First-principles data

| Compound | Space group | Case | experimental value | Theory | Result |
|---|---|---|---|---|---|
| RbCuO | I4/mmm | point defect N$_\text{O}$, 8.33% N substitution | - | DFT (PBEsol) | lattice parameter a 9.412 Å; cell length c 5.777 Å; average distance from the impurity site to the 2 nearest atoms 1.783 Å; change in cell volume per atom 0.853 % |
| MgZn2-type ZrRe$_2$ | - | - | a = 5.26, c = 8.6 Å (C14) | DFT (PBE) | lattice parameter a 5.292 Å; cell length c 8.671 Å |